Computed values

vdW-DF2 predicts that Ta₂AlTiC₄ (P2/m) has a near-Fermi-level density of states (DOS, window half-width ≈ 0.2 eV) of 0.232 states/eV per atom.
DD-r2SCANH predicts that SrNa₂S₂ (P-3m1) has a theoretical energy band gap of 4.98 eV.